Calculated properties

Formula; Space group; Functional; Remark; Formation enthalpy [eV atom⁻¹]
Ti3HfO8; I-42m, #121; MACE-MPA-0 (machine-learned potential); -; -3.22
Al4GeO8; C2/m, #12; DFT (PBEsol); doubtful: it includes the strain energy of another functional's geometry; -2.73
La3Si2; P4/mbm; r2SCAN+D3(BJ); doubtful: it includes the strain energy of another functional's geometry; -0.72
HfZrO4; I41/a; RPBE; doubtful: it includes the strain energy of another functional's geometry; -3.26